crystal & symmetry & case & method & result \\
\hline
Sc2Pd3Ga & P-3m1 & - & r2SCAN, from the Fermi surface & mean plasma frequency 4.26 eV \\
Li2Ga7 & R3m & - & r2SCAN & shear modulus 44 GPa; Young's modulus 105 GPa \\
Zn4Sn2O7(O3) & Imm2 & (010) facet & r2SCAN & surface energy 0.7 J/m² \\
LaYTe3 & Cmcm & - & r2SCAN & volume 34 Å³ per atom \\
Al(SO4)F & P-1 & - & HSE06 & theoretical least direct gap 8.67 eV \\
inverse spinel NiFe2O4 & Imma & temperature: 300, mass of: Ni, mass: 6.9 & Boltzmann equation in r2SCAN+U, with Ni's mass set to 6.9 & mean width of the phonons, as a share of their frequency, at 300 K by the Boltzmann equation in r2SCAN+U, with one element's mass changed 1.17 %; share of the lattice thermal conductivity that is tunnelling between modes at 300 K by the Boltzmann equation in r2SCAN+U, with one element's mass changed 1.17 %; share of the heat-carrying phonons' scattering that is by four-phonon collisions at 300 K by the Boltzmann equation in r2SCAN+U, with one element's mass changed 3.4 %; free path beyond which half of the heat is carried at 300 K by the Boltzmann equation in r2SCAN+U, with one element's mass changed 209.4 nm \\
Ca2RhZn6 & P-3m1 & - & r2SCAN & shear modulus 26 GPa; Young's modulus 68 GPa \\
Y2PdGe & Amm2 & spin-orbit: if heavy & r2SCAN & resistivity at 300 K of a square wire 8 nm wide in r2SCAN, with any correction for spin-orbit coupling 32.9 μΩ cm \\
Sr2ZnSi3 & Fmmm & - & r2SCAN & volume 23 Å³ per atom \\
KLiGeF6 & P312 & - & r2SCAN+rVV10 & net moment 0.0 μB per atom \\
Li6Ni9FeO20 & P-1 & - & r2SCAN+U & theoretical band gap 0.6 eV \\
TaGe2 & P6222 & - & r2SCAN+rVV10, from the optical spectrum & plasma energy of the free electrons 3.85 eV \\